Simulation summary

## gaseous MoOCl2(thf), name: dichlorooxo(tetrahydrofuran)molybdenum
ωB97M-V//ωB97X-D3(BJ) results
remark: not checked against measurements; a ground state's spin is unsure
adiabatic electron affinity for forming the anion as weakly bound fragments: 1.44 eV

## gaseous NbCl4(py), name: tetrachloro(pyridine)niobium
ωB97M-V//ωB97X-D3(BJ) results
remark: not checked against measurements
electron affinity (adiabatic): 2.30 eV

## gaseous NbCl4(NHMe2), name: tetrachloro(dimethylamine)niobium
ωB97M-V//ωB97X-D3(BJ) results
remark: not checked against measurements
electron affinity (adiabatic): 2.33 eV

## gaseous SbMe2(OiPr), name: isopropoxodimethylantimony
ωB97M-V//ωB97X-D3(BJ) results
remark: not checked against measurements; the ion is at best metastable
electron affinity (adiabatic): -0.23 eV
anion VDE: 0.44 eV

## gaseous Mo(PH3), name: (phosphine)molybdenum
CCSD(T)//ωB97X-D3(BJ) results
remark: not checked against measurements; a species has a lower, rearranged form
adiabatic electron affinity for forming the anion as weakly bound fragments: 0.67 eV

## gaseous Fe(iPr-amd)2, name: bis(N,N'-diisopropylacetamidinato)iron
r2SCAN-D4//ωB97X-D3(BJ) results
remark: not checked against measurements; more diffuse functions might bind the anion more; the ion is at best metastable
electron affinity (adiabatic): -0.05 eV
anion VDE: 0.41 eV

## gaseous Zr(NMe2)3(OSiH3), name: tris(dimethylamido)(siloxo)zirconium
B2GP-PLYP-D3(BJ)//ωB97X-D3(BJ) results
remark: not checked against measurements; the ion is at best metastable
electron affinity (adiabatic): -0.44 eV
anion VDE: 0.59 eV

## gaseous VCp(OH), name: (cyclopentadienyl)(hydroxo)vanadium
r2SCAN-D4//ωB97X-D3(BJ) results
remark: not checked against measurements; the ion is at best metastable
electron affinity (adiabatic): -0.08 eV
anion VDE: 0.49 eV

## gaseous SiCpF2, name: (cyclopentadienyl)difluorosilicon
B2GP-PLYP-D3(BJ)//ωB97X-D3(BJ) results
remark: not checked against measurements
electron affinity (adiabatic): 2.17 eV
anion VDE: 2.99 eV

## gaseous Fe(allyl)2, name: bis(allyl)iron
CCSD(T)//ωB97X-D3(BJ) results
remark: not checked against measurements; a ground state's spin is unsure
electron affinity (adiabatic): 0.31 eV
anion VDE: 1.41 eV

## gaseous MnCp(CO)(SMe2), name: carbonyl(cyclopentadienyl)(dimethyl sulfide)manganese
ωB97M-V//ωB97X-D3(BJ) results
remark: not checked against measurements; a ground state's spin is unsure; spin-contaminated
adiabatic electron affinity for forming the anion as weakly bound fragments: 0.23 eV
vertical detachment energy (VDE) of the anion as a loosely bound fragment complex: 1.10 eV

## gaseous Cr(CO)4(NCMe), name: (acetonitrile)tetracarbonylchromium
B2GP-PLYP-D3(BJ)//ωB97X-D3(BJ) results
remark: not checked against measurements; the ion may have a lower form; spin-contaminated
adiabatic EA with rearrangement of the anion: 0.76 eV

## gaseous IrCp(NCMe), name: (acetonitrile)(cyclopentadienyl)iridium
ωB97M-V//ωB97X-D3(BJ) results
remark: not checked against measurements; the ion may have a lower form
electron affinity (adiabatic): 0.61 eV

## gaseous MoCl4(hmds), name: (bis(trimethylsilyl)amido)tetrachloromolybdenum
ωB97M-V//ωB97X-D3(BJ) results
remark: not checked against measurements
electron affinity (adiabatic): 3.51 eV

## gaseous Si(OMe)2(acac), name: (acetylacetonato)dimethoxosilicon
ωB97M-V//ωB97X-D3(BJ) results
remark: not checked against measurements
adiabatic EA with rearrangement of the anion: 0.48 eV

## gaseous NbO2, name: niobium dioxide
CCSD(T)//ωB97X-D3(BJ) results
electron affinity (adiabatic): 1.84 eV

## gaseous Co(CO)2(NO)(NCMe), name: (acetonitrile)dicarbonyl(nitrosyl)cobalt
B2GP-PLYP-D3(BJ)//ωB97X-D3(BJ) results
remark: not checked against measurements; the ion may have a lower form
adiabatic electron affinity for forming the anion as weakly bound fragments: 1.02 eV

## gaseous La(NMe2)2, name: bis(dimethylamido)lanthanum
ωB97M-V//ωB97X-D3(BJ) results
remark: not checked against measurements
electron affinity (adiabatic): 0.60 eV

## gaseous CuCl(NCMe), name: (acetonitrile)chlorocopper
ωB97M-V//ωB97X-D3(BJ) results
remark: not checked against measurements; the ion may have a lower form
adiabatic EA with rearrangement of the anion: 0.48 eV

## gaseous Mo(EtCp)2, name: bis(ethylcyclopentadienyl)molybdenum
r2SCAN-D4//ωB97X-D3(BJ) results
electron affinity (adiabatic): 0.53 eV